{"formula": "tetragonal Zr2Cu(001)", "case": "top layer Zr, then Cu", "xc": "r²SCAN", "E_surf [J m⁻²]": 2.3}
{"formula": "BaGeTeO6", "sg": "P312, #149", "case": "vacancy on the tellurium sublattice (V_Te)", "xc": "r2SCAN with HSE06 band edges", "unpaired electron number in the q = +3 state": 1, "unpaired electron number in the q = +2 state": 0.00, "unpaired electron number in the q = +1 state": 1, "unpaired electron number in the q = 0 state": 0.00, "unpaired electron number in the q = -1 state": 1, "unpaired electron number in the q = -2 state": 0.00}
{"formula": "SrSeO4", "sg": "P21/c, #14", "case": "yttrium-on-strontium substitution (Y_Sr)", "xc": "r2SCAN with HSE06 band edges", "full width at half maximum of the emission band at 300 K for hole capture at charge -1 [eV]": 0.74}
{"formula": "Ru", "case": "vacancy-mediated copper diffusion on the ruthenium sublattice", "xc": "r²SCAN", "3D migration barrier [eV]": 2.10, "highest transition state energy for dopant hopping [eV]": 1.29, "diffusional activation energy [eV]": 4.75, "single-vacancy formation energy [eV]": 2.89, "solute–vacancy pair binding energy (negative = repulsive) [eV]": 0.24}
{"formula": "HgAu2S2", "sg": "C2/m", "xc": "r2SCAN+rVV10", "electron affinity (EA) of a single layer [eV]": 2.86, "layer thickness between outermost atomic planes [Å]": 2.80, "center-to-center distance between adjacent layers in the bulk [Å]": 2.80, "d_min (interlayer, atom to atom) [Å]": 3.43}
{"formula": "Nb2SnC MAX phase", "sg": "P63/mmc", "case": "(10-10) surface, ending in Sn (out of Nb2Sn) over 2 Nb (out of Nb2Sn) and 2 C", "xc": "r²SCAN", "Sn surface-atom displacement along the outward normal, referenced to the slab center [Å]": -0.03}
{"formula": "LiSr4Si4N8F(110)", "sg": "P4nc, #104", "case": "top layer a half-occupied layer of N, then Si", "xc": "r²SCAN", "N surface-atom displacement along the outward normal, referenced to the slab center [Å]": -0.39}
{"formula": "Ca4In2N", "sg": "I41/amd", "case": "(001) surface, ending in In over Ca", "xc": "r²SCAN", "mean in-plane tensile surface stress [N/m]": 0.2}
{"formula": "K2Na3SiP3(101)", "sg": "Pnma, #62", "case": "top layer Na, then P, from the bulk band edges", "xc": "HSE", "E_vac − E_CBM [eV]": 1.8}
{"formula": "Ba2GaNbO6", "sg": "Fm-3m, #225", "case": "potassium-on-barium substitution (K_Ba)", "xc": "r2SCAN with HSE06 band edges", "(0/−1) CTL above the VBM [eV]": 0.51, "(0/−1) CTL below the CBM [eV]": 4.30}
{"formula": "chalcopyrite In0.5Al0.5As", "case": "native aluminum interstitial (Al_i)", "xc": "r2SCAN+rVV10 with HSE06 band edges", "zero-phonon line for electron capture in charge state +3 [eV]": 0.95, "structural relaxation energy after a defect of charge +3 captures an electron [eV]": 0.08, "emission peak energy for radiative electron capture in charge state +3 [eV]": 0.87, "FWHM at 300 K of the luminescence from electron capture by a centre of charge +3 [eV]": 0.15}
{"formula": "HfSiO4", "sg": "I41/amd", "case": "P on Si's site next to a vacancy of Si", "xc": "HSE", "remark": "P_Si–v_Si(-5) has rearranged away from the named sites; P_Si–v_Si(-5) may not be converged; P_Si–v_Si can rearrange into a lower defect; v_Si(-4) may not be converged; v_Si can rearrange into a lower defect", "binding energy E_b (P_Si (q = -1) + V_Si (q = -4) ⇌ (P_Si-V_Si) (q = -5), > 0 is attractive) [eV]": -0.69}